Simulation summary

Calculations on an In atom (bonded to 5 O; 2.69 Å from the defect) at an O vacancy (charge +2; the missing O was bonded to 4 In; nearest metals In at 2.3 Å, In at 2.4 Å, In at 2.6 Å, In at 2.7 Å and Ga at 3.3 Å) in amorphous multicomponent oxide with In, Ga and Zn cations in a mole ratio of 3:2:1 with r²SCAN (remark: not checked against measurements; a learned potential made the glass; the structure isn't a minimum in HSE06; without the cell's charged background, about 0.2 eV higher per unit of positive charge; with the core hole its sign may differ) yield an initial-state In 1s core-level shift (CLS) from the mean In binding energy in the defect-free film of 0.22 eV and an initial-state chemical shift of the In 1s XPS binding energy from the same atom's defect-free value of 0.36 eV. With r²SCAN, we obtain for an In atom (bonded to 5 O; 2.46 Å from the defect) at interstitial H (charge +1; as a hydroxyl; nearest metals Zn at 2.2 Å, In at 2.5 Å, In at 2.7 Å, Zn at 2.8 Å and Zn at 2.9 Å) in indium zinc oxide (amorphous, 1 In per 2 Zn) (remark: not checked against measurements; a learned potential made the glass; without the cell's charged background, about 0.2 eV higher per unit of positive charge; with the core hole its sign may differ) an initial-state In 1s core-level shift (CLS) from the mean In binding energy in the defect-free film of 0.12 eV and an initial-state chemical shift of the In 1s XPS binding energy from the same atom's defect-free value of -0.04 eV. With r²SCAN, we obtain for an In atom (with a share of the trapped electrons; neighbours O at 2.06, 2.19, 2.30 and 2.64 Å; nearest metal In at 2.73 Å; 1.56 Å from the defect) at an O vacancy with one H 2.2 Å away (charge -1; as H on metal; the missing O was bonded to 1 Ga and 2 Zn; the metals nearest to the vacant site are In at 1.6 Å, In at 1.8 Å, Ga at 2.5 Å, Zn at 2.6 Å and Zn at 3.2 Å) in amorphous multicomponent oxide with In, Ga and Zn cations in a mole ratio of 2:1:3 (remark: not checked against measurements; a learned potential made the glass; the structure isn't a minimum in HSE06; metals trap two of the electrons, and in HSE06 such forms are almost never as stable as charge +1; includes a lasting rearrangement of the glass; without the cell's charged background, about 0.2 eV higher per unit of positive charge; with the core hole its sign may differ) an initial-state In 1s core-level shift (CLS) from the mean In binding energy in the defect-free film of 0.43 eV and an initial-state chemical shift of the In 1s XPS binding energy from the same atom's defect-free value of 0.12 eV. With r²SCAN, we obtain for an In atom (bonded to 5 O; 2.58 Å from the defect) at interstitial H (charge +1; as a hydroxyl; nearest metals In at 2.6 Å, In at 2.6 Å, In at 2.6 Å, In at 2.8 Å and Zn at 2.8 Å) in amorphous In-Zn oxide (In:Zn = 5:1) (remark: not checked against measurements; a learned potential made the glass; includes a lasting rearrangement of the glass; without the cell's charged background, about 0.2 eV higher per unit of positive charge; with the core hole its sign may differ) an initial-state In 1s core-level shift (CLS) from the mean In binding energy in the defect-free film of 0.34 eV and an initial-state chemical shift of the In 1s XPS binding energy from the same atom's defect-free value of 0.02 eV. With r²SCAN, we obtain for an In atom (bonded to 5 O; 3.62 Å from the defect) at an O vacancy holding two H (charge 0; as two H on metals; the missing O was bonded to 2 In and 1 Ga; nearest metals Ga at 1.9 Å, In at 2.0 Å, In at 2.1 Å, In at 3.4 Å and In at 3.8 Å) in indium gallium oxide (amorphous, 2 In per 1 Ga) (remark: not checked against measurements; a learned potential made the glass; the structure isn't a minimum in HSE06; includes a lasting rearrangement of the glass; with the core hole its sign may differ) an initial-state In 1s core-level shift (CLS) from the mean In binding energy in the defect-free film of -0.08 eV and an initial-state chemical shift of the In 1s XPS binding energy from the same atom's defect-free value of -0.17 eV. Calculations on an In atom (bonded to 6 O; 3.04 Å from the defect) at interstitial H (charge +1; as a hydroxyl; nearest metals Ga at 2.3 Å, Ga at 2.6 Å, In at 2.7 Å, Ga at 2.8 Å and In at 3.0 Å) in amorphous In-Ga-Zn oxide (In:Ga:Zn = 1:2:1) with r²SCAN (remark: not checked against measurements; a learned potential made the glass; without the cell's charged background, about 0.2 eV higher per unit of positive charge; with the core hole its sign may differ) yield an initial-state In 1s core-level shift (CLS) from the mean In binding energy in the defect-free film of -0.40 eV and an initial-state chemical shift of the In 1s XPS binding energy from the same atom's defect-free value of 0.26 eV. Calculations on an In atom (bonded to 6 O; 3.17 Å from the defect) at interstitial H (charge +1; as a hydroxyl; nearest metals Zn at 2.5 Å, Zn at 2.5 Å, In at 2.7 Å, In at 3.0 Å and In at 3.0 Å) in indium zinc oxide (amorphous, 1 In per 1 Zn) with r²SCAN (remark: not checked against measurements; a learned potential made the glass; without the cell's charged background, about 0.2 eV higher per unit of positive charge; with the core hole its sign may differ) yield an initial-state In 1s core-level shift (CLS) from the mean In binding energy in the defect-free film of 0.13 eV and an initial-state chemical shift of the In 1s XPS binding energy from the same atom's defect-free value of 0.00 eV. With r²SCAN, we obtain for an In atom (bonded to 5 O; 3.43 Å from the defect) at an O vacancy (charge +2; the missing O was bonded to 3 In; nearest metals In at 2.4 Å, In at 2.5 Å, Zn at 2.8 Å, In at 3.2 Å and In at 3.4 Å) in amorphous In-Zn oxide (In:Zn = 2:1) (remark: not checked against measurements; a learned potential made the glass; without the cell's charged background, about 0.2 eV higher per unit of positive charge; with the core hole its sign may differ) an initial-state In 1s core-level shift (CLS) from the mean In binding energy in the defect-free film of -0.03 eV and an initial-state chemical shift of the In 1s XPS binding energy from the same atom's defect-free value of 0.09 eV.